1. LiBiCu2O4 (P4/nmm, tetragonal): r2SCAN distance between the nearest copper and oxygen atoms 1.94 Å, distance between the nearest lithium and oxygen atoms 1.97 Å, distance between the nearest bismuth and oxygen atoms 2.17 Å